PBEsol+SOC predicts that TbIr2Ge2 [P4/nmm] has a computed band gap of 0.00 eV.
HISS predicts that HfZr3NbN5 [I4mm] (remark: doubtful) has a density of states within about 0.4 eV of the Fermi level of 0.282 states/eV per atom.
r2SCAN+D3(BJ)-ATM gives BaZnGe [Cmcm] a computed band gap of 0.00 eV.
PBEsol gives Ca4AlGa3O10 [C2] a volume of 11.8 Å³ per atom.
LDA predicts that a Sn dopant on a Pb site in La5Pb3Sb [P63/mcm] (16.7% Sn) has a density of states within about 0.4 eV of the Fermi level of 0.854 states/eV per atom.
r2SCAN gives a (010)-oriented surface of Pd6AgZn2 [Fmmm] (10.9 Å film) a density of states within about 0.2 eV of the Fermi level of 0.472 states/eV per atom.
r2SCAN gives BeSb2 [C2/c] a lattice constant a of 11.93 Å, a lattice constant b of 11.93 Å, a lattice constant c of 9.312 Å and a β of the conventional cell of 108.6 °.
r2SCAN predicts that a Ga dopant on a Zn site in ZnAu2F8 [P21/c] (1 in 4) has a lattice constant a of 5.511 Å, a lattice constant b of 5.493 Å, a lattice constant c of 10.74 Å, a mean distance from the doped site to its 6 nearest neighbours of 1.903 Å and a change in volume per atom of -0.265 %.
LDA predicts that an ultrathin sheet of CuBr2 [C2/m] (1 layer) has a density of states within about 0.2 eV of the Fermi level of 0.869 states/eV per atom.
HSEsol gives a neutral Sc vacancy (13-fold site) in Sc3Co2Ga [P4/mmm] (24-atom cell) a density of states within about 0.4 eV of the Fermi level of 0.342 states/eV per atom, a spin polarisation near the Fermi level of 29.59 % and a largest spin moment on one atom of 1.458 μB.
MACE-MPA-0 (machine-learned potential) gives CuSbTe [Pnma] a bulk modulus of 43 GPa.
LAK predicts that Pt2NiTe6 [P-31m] has a density of states within about 0.4 eV of the Fermi level of 0.401 states/eV per atom.
HSE06 predicts that BaPdIn [P-62m] (remark: doubtful: it includes the strain energy of another functional's geometry) has an energy of formation of -0.68 eV per atom.
PBEsol gives a (110)-oriented surface of MgSc2Fe [P4/mmm] (8.8 Å film) a surface energy of 1.50 J/m².
r2SCAN predicts that Ni4Au3In3 [P2/m] has an energy of formation of -0.08 eV per atom.
r2SCAN gives a Pb dopant on a Sn site (8-fold site) in La2Rh4AgSn3 [C222] (1 in 9) a density of states within about 0.4 eV of the Fermi level of 0.544 states/eV per atom.
r2SCAN gives a neutral Ge-on-C antisite (site 2 of 4) in SiGe3C4 [Cm] (32-atom cell, from the pure elements) a defect formation energy of 4.15 eV.
r2SCAN-L predicts that a neutral Pt vacancy in WRu2Pt [P4/mmm] (32-atom cell) has a density of states within about 0.4 eV of the Fermi level of 0.669 states/eV per atom.
HSE06+D3 predicts that SiSSe [C2/m] has a lattice constant a of 11.81 Å, a lattice constant b of 5.692 Å, a lattice constant c of 5.673 Å and a β of the conventional cell of 118.4 °.
AM05 gives a (110)-oriented surface of Pt3Au [Pmmm] (6.9 Å film) a work function of 5.62 eV.
LDA predicts that MgLaY [I4mm] has a density of states within about 0.4 eV of the Fermi level of 1.266 states/eV per atom.
TM gives K2AgAuS2 [Amm2] a volume of 24.4 Å³ per atom.
HSEsol predicts that the (110) surface of IrRhZnSi [F-43m] (10.4 Å film) has a work function of 5.18 eV.
PBEsol predicts that CsAlSe2 [C2/c] has a transverse speed of sound in a polycrystal of 1.370 km/s and an elastic Debye temperature of 141.5 K.